Simulation summary

According to DFT (r2SCAN), HgLi2Na6 [No. 139] has a magnetic moment of 0.00 Bohr magnetons per atom. At the rev-vdW-DF2 level, CaMg4Sb2Te2 [No. 166] shows a magnetic moment of 0.00 Bohr magnetons per atom. According to DFT (PBEsol), HHf2Sn [No. 140] has a magnetic moment of 0.00 Bohr magnetons per atom. According to DFT (r2SCAN), InLuZn2 [No. 225] has a magnetic moment of 0.00 Bohr magnetons per atom.